When Mg replacing C (Mg_C) in zinc blende SiC (q = +1, S = 1/2, Mg displaced into an interstitial-vacancy-like configuration, without electron-phonon scattering) is calculated with HSE06 (partly with r²SCAN force constants) + T-matrix and Boltzmann transport (remark: the same calculation in r2SCAN missed its lab check on dopants that give free carriers; the defect's scattering is probably a little low; leaves out scattering by the defect's spin or reorientation; may not be converged in the phonon mesh; rough, as it's largely extrapolated to long waves; rough, as its electronic state depends on the k-points), the phonon thermal conductivity at 300 K and a defect density of 1 × 10²¹ cm⁻³ is 53.3 W/(m K).
When interstitial Ni in wurtzite GaN in P63mc (neutral, 1e20 defects/cm³, averaged over directions) is calculated with PBEsol (partly with r²SCAN force constants) + T-matrix and Boltzmann transport (remark: the same calculation in r2SCAN missed its lab check; rough, as an atom is too loosely held to be harmonic), the lattice thermal conductivity (T = 300 K, boundary mean free path Λb = 20 nm) is 15.4 W/(m K), the lattice thermal conductivity (T = 300 K, boundary mean free path Λb = 100 nm) is 31.6 W/(m K) and the lattice thermal conductivity (T = 300 K, boundary mean free path Λb = 1000 nm) is 51.7 W/(m K).
We ran HSE06 (partly with r²SCAN force constants) + T-matrix and Boltzmann transport on N replacing O (N_O) in ZnO (orientation-averaged, defect charge +1, spin moment 2 μB, neglecting scattering by free electrons and holes) (remark: the same calculation in r2SCAN missed its lab check on dopants that give free carriers; the defect's scattering is probably a little low; leaves out scattering by the defect's spin or reorientation; from a small supercell, whose images affect the defect strongly) and found that its phonon thermal conductivity at 300 K and a defect density of 1 × 10¹⁷ cm⁻³ is 54.0 W/(m K), its κL at 300 K with 1 × 10¹⁸ defects/cm³ is 52.9 W/(m K), its phonon thermal conductivity at 300 K and a defect density of 1 × 10¹⁹ cm⁻³ is 45.3 W/(m K), its κph (T = 300 K, N_def = 1 × 10²⁰ cm⁻³) is 24.8 W/(m K) and its phonon thermal conductivity at 300 K and a defect density of 1 × 10²¹ cm⁻³ is 8.09 W/(m K).
We ran HSE06 (partly with r²SCAN force constants) + T-matrix and Boltzmann transport on Pt replacing Ga (Pt_Ga) in ZnInGaO₄ in R3m (ordered model, q = -1, Pt relaxed off-site, without phonon–carrier scattering, n_def = 1×10²⁰ cm⁻³, isotropic average) (remark: the same calculation in r2SCAN missed its lab check on dopants that give free carriers; the real, disordered material conducts heat much less well) and found that its κL (300 K, defect mass perturbation only) is 20.7 W/(m K).